The (010) surface of K2Li2ThS4 in C2/m (4.1 Å film) was studied in GAM (remark: doubtful: it includes the strain energy of another functional's geometry), where its surface energy equals 0.38 J/m2.